Simulation summary

cubic Hf4Co7Ge6 (space group Im-3m, No. 229)
functional: DFT-LDA
electronic DOS in a window of about ±0.4 eV centered on the Fermi energy: 0.516 states/eV per atom

Hf2ZrW3C6 (space group C2/m)
functional: r2SCAN meta-GGA
electronic DOS in a window of about ±0.4 eV centered on the Fermi energy: 0.269 states/eV per atom

tetragonal WZnAl2 (space group I-4m2, No. 119), Mo(W), on 1 of 9 sublattice sites
functional: DFT (PBEsol)
electronic DOS in a window of about ±0.4 eV centered on the Fermi energy: 0.177 states/eV per atom

orthorhombic PtAgCuAl3 (space group Pmm2, No. 25), Zn(Cu), on 1 of 4 sublattice sites
functional: HSE06 hybrid DFT
electronic DOS in a window of about ±0.4 eV centered on the Fermi energy: 0.345 states/eV per atom

YbZn2As2 (space group P-3m1), neutral As vacancy, 30-atom cell
functional: HSE06 hybrid DFT
remark: doubtful
electronic DOS in a window of about ±0.4 eV centered on the Fermi energy: 0.203 states/eV per atom

BaCaSb (space group P4/nmm)
functional: AM05
electronic DOS in a window of about ±0.4 eV centered on the Fermi energy: 1.183 states/eV per atom

cubic ordered Na0.625Li0.375 (space group Im-3m, No. 229)
functional: DFT (PBEsol)
electronic DOS in a window of about ±0.4 eV centered on the Fermi energy: 0.457 states/eV per atom
maximum zone-centre phonon frequency ω_max of the modelled cell: 200.6 cm^-1
ΔE_mix vs. Im-3m Na and Im-3m Li: 44.56 meV per atom

tetragonal Zr2MoRh (space group P4/mmm, No. 123), Pb(Mo), on 1 of 8 sublattice sites
functional: DFT (PBEsol)
electronic DOS in a window of about ±0.4 eV centered on the Fermi energy: 0.786 states/eV per atom

orthorhombic TiNbMo6 (space group Amm2, No. 38), V(Mo) (q = 0) (site 4 of 4), supercell size: 32 atoms
functional: HISS
electronic DOS in a window of about ±0.4 eV centered on the Fermi energy: 0.587 states/eV per atom

tetragonal SrLa2Sn2 (space group P4/mbm, No. 127), Pb(Sn), on 1 of 12 sublattice sites
functional: BEEF-vdW
electronic DOS in a window of about ±0.4 eV centered on the Fermi energy: 0.849 states/eV per atom

triclinic Hf2Nb2C3 (space group P-1, No. 2)
functional: rMS-RPBEl
electronic DOS in a window of about ±0.4 eV centered on the Fermi energy: 0.313 states/eV per atom

rhombohedral BaBiO3, Pd(Bi) (site 2 of 2), on 1 of 8 sublattice sites
functional: DFT (PBEsol)
electronic DOS in a window of about ±0.4 eV centered on the Fermi energy: 0.079 states/eV per atom

hexagonal Mo3Cr2N5 (space group P-6m2, No. 187)
functional: r2SCAN meta-GGA
electronic DOS in a window of about ±0.4 eV centered on the Fermi energy: 0.669 states/eV per atom

ZrNi2Si3 (space group C2/m)
functional: DFT-LDA
electronic DOS in a window of about ±0.4 eV centered on the Fermi energy: 0.386 states/eV per atom

rhombohedral Ga3Al2P3Sb2 (space group R3m, No. 160)
functional: HSE06 hybrid DFT
electronic DOS in a window of about ±0.4 eV centered on the Fermi energy: 0.014 states/eV per atom

A15 V3Au (space group Pm-3n, No. 223), As(Au), on 1 of 8 sublattice sites
functional: MS-PBEl
electronic DOS in a window of about ±0.4 eV centered on the Fermi energy: 1.198 states/eV per atom

tetragonal MgY4Ag5 (space group P4/mmm, No. 123), V(Ag) (q = 0) (site 1 of 3), supercell size: 40 atoms
functional: r2SCAN meta-GGA
electronic DOS in a window of about ±0.4 eV centered on the Fermi energy: 0.688 states/eV per atom

TiTaCo3Cu (space group R3m)
functional: DFT (PBEsol)
electronic DOS in a window of about ±0.4 eV centered on the Fermi energy: 1.340 states/eV per atom

tetragonal Ti3Rh2Au (space group P4/mmm, No. 123)
functional: HSE03
electronic DOS in a window of about ±0.4 eV centered on the Fermi energy: 0.558 states/eV per atom
spin polarization near the Fermi level: 4.33 %
largest on-site spin moment: 0.992 μ_B

trigonal La3Pd2CuIn3 (space group P31m, No. 157)
functional: r2SCAN+SOC
electronic DOS in a window of about ±0.4 eV centered on the Fermi energy: 0.575 states/eV per atom

monoclinic Ti4Al (space group C2/c, No. 15), Tl(Al), on 1 of 6 sublattice sites
functional: mBEEF
remark: doubtful: the average over energy may be far from the value at the Fermi level itself, and can even change the other way
electronic DOS in a window of about ±0.4 eV centered on the Fermi energy: 1.226 states/eV per atom

tetragonal HfZr3NbN5 (space group I4mm, No. 107), F(N) (next to 4 Hf, 1 Nb and 1 Zr), on 1 of 25 sublattice sites
functional: DFT (PBEsol)
electronic DOS in a window of about ±0.4 eV centered on the Fermi energy: 0.325 states/eV per atom

Ba3Mg3CuAu2 (space group P-62m)
functional: mBEEF
electronic DOS in a window of about ±0.4 eV centered on the Fermi energy: 0.679 states/eV per atom

orthorhombic TaMo11Ir4 (space group Immm, No. 71), near pair
functional: r2SCAN+rVV10
electronic DOS in a window of about ±0.4 eV centered on the Fermi energy: 0.996 states/eV per atom